With r2SCAN meta-GGA, we obtain for the (010) surface of orthorhombic Cd$_{3}$(BO$_{3}$)$_{2}$ (Pnnm) (top layer O, then B, 2 O and 3 Cd, from the bulk band edges) an E$_{vac}$ − E$_{VBM}$ of 8.0 eV.